PBEsol ΔSCF on r²SCAN+rVV10 geometries gives a Cl atom (bonded to Al, and to Ru of the surface) of intact adsorbed AlMe2Cl on Ru(0001)-p(2×2)-O (θ = 1/4, hcp sites) (adsorbed at a surface density of 0.99 × 10¹⁴ per cm²) (remark: not checked against measurements) a core-level Cl 2p3/2 binding-energy shift (relative to Cl bonded to Al in gaseous AlMe2Cl, after adding the adsorbate-free surface's work function) of -1.62 eV.
DFT-r2SCAN predicts that interstitial H near the Al2O3/GaN(0001) interface (interface 2: Al2O3 on the (000-1) N-terminated face of GaN, site 3.5 Å into the GaN, bonded to 1 N at q = +1, to 3 Ga at q = -1) (remark: one site in one model; the H stays a proton, with its electrons on the stack's own atoms; its depth differs with its charge; the same calculation in HSE06 missed its lab check) has an effective U for charge state 0 of -2.17 eV.
r²SCAN+rVV10 gives the reaction O-H* + Hf(NMe2)4 → O-Hf(NMe2)3* + HNMe2 (Hf(NMe2)4 = tetrakis(dimethylamido)hafnium) at a full inhibitor layer of ethanethiol (bound by EtSH + OH* → C2H5S* + H2O; 3.3 per nm²), less one molecule per cell, on a-HfO2 slab with 6.7 surface OH per nm² (1.19 nm² supercell) (remark: not checked against measurements; an unconfirmed saddle; one patch of a glass that a learned potential made) a saddle-point energy relative to the isolated reactants of -1.35 eV and an E_TS(inhibited) − E_TS(uninhibited), each at its best site of 0.70 eV.
DFT-HSE06 gives Bi adatom on a freestanding 1T-phase ZrS2 monolayer (remark: such values missed their lab check) a trap level E_t − E_v (2+/+) of 1.04 eV, a trap depth E_c − E_t (2+/+) of 1.01 eV, a defect level ε(+2/+1) with respect to the vacuum level of -6.06 eV, a trap level E_t − E_v (+/0) of 1.56 eV, a trap depth E_c − E_t (+/0) of 0.50 eV and a defect level ε(+1/0) with respect to the vacuum level of -5.55 eV.
scalar-relativistic MP2 predicts that a pair of neutral O and Ar atoms in vacuum (head-on impact, CM-frame energies, lowest electronic state obtained) (remark: not checked against measurements) has a closest-approach distance at 1000 eV of 0.3437 Å and a closest-approach distance at 3000 eV of 0.2098 Å.
r²SCAN + T-matrix gives a Fe interstitial defect (Fe(i)) in c-BN (charge state +2) (remark: not checked against measurements; the defect's scattering is probably a little low; a weak resonance can come from the cell's size; rough, as a distortion around the defect is nearly unstable) a phonon frequency at the scattering resonance of 4.6 THz.
rev-vdW-DF2//r²SCAN+rVV10 gives the removal of one surface atom as TiBr4(g) on clean (110) surface of rutile-phase TiO2 following HBr adsorption to a coverage of 5.2 molecules/nm² (1.15 nm² surface cell) (remark: not checked against measurements; an upper bound; sensitive to the slab's thickness) an energy cost of removal at the easiest site found, with any ligands abstracted from the surface of 2.21 eV.
PBEsol on r²SCAN geometries predicts that Ir diffusion via vacancies in Al3Sc [Pm-3m] (occupying the Al lattice site, associated with a missing Al atom) (remark: the same calculation in r2SCAN missed its lab check) has an extrinsic diffusion activation energy (fixed vacancy concentration) of 2.00 eV.
r²SCAN-D4//ωB97X-D3(BJ) gives dissociative attachment (e + PO → P⁻ + O, gas phase) (remark: not checked against measurements) a thermodynamic energy threshold E_thr at 0 K of 5.32 eV.
transition-state theory on r²SCAN+rVV10 with RPBE's prefactor gives an iridium adatom on cobalt (10-10) (remark: this method missed its lab check on barriers; the saddle is unconfirmed; only a scale, as the barrier is under 3 kT) an adatom hop rate per path along the easy diffusion direction at 400 °C of 1.8e+11 s⁻¹.
r²SCAN+rVV10 predicts that free-standing wz-AlN(0001) (bulk space group P6_3mc, thickness of 4 cation layers) (bare, faces named by its polarization as cut) (remark: not checked against measurements; the film left that phase as it relaxed, and what it became depends on the search) has a surface excess stress per side of the slab, parallel to the 3.10 Å cell axis (negative if compressive) of -12.32 N/m, a surface excess stress per side of the slab, at right angles to the 3.10 Å cell axis (negative if compressive) of -12.32 N/m and a per-face excess shear stress magnitude along the 3.10 Å cell vector of 0.00 N/m.
LAK with a full core hole on r²SCAN geometries gives an O atom (neighbours Ga at 1.90 Å (which has 5 O), Ga at 1.93 Å (5 O), Zn at 1.95 Å (4 O), In at 2.28 Å (6 O)) in amorphous In-Ga-Zn-O (In:Ga:Zn = 4:2:3) (quenched, defect-free, sample ID 1, 1 eV broadening applied, energy calibrant: measured ZnO peak) (remark: not checked against measurements; a learned potential made the glass) an O K-edge σ_abs at peak 1 of 2 of 1.14 Mb and an O K-edge XANES peak height (absolute cross section, 2nd of 2 peaks) of 0.93 Mb.